anatase-type ZrO2(100) slab, d_slab = 6.0 Å by HSE06@PBE => calculated band gap 5.53 eV [experiment: bulk ZrO2 (phase not stated): band gap 5.8 eV (indirect)]
Al3As2Sb (space group Imm2) by HSE06@PBE => calculated band gap 1.65 eV